At the PBEsol0 level, Ga₅InAsSb₅ in P3m1 (+1.2% axial strain in the [0001] direction) shows a calculated smallest direct gap of 1.081 eV.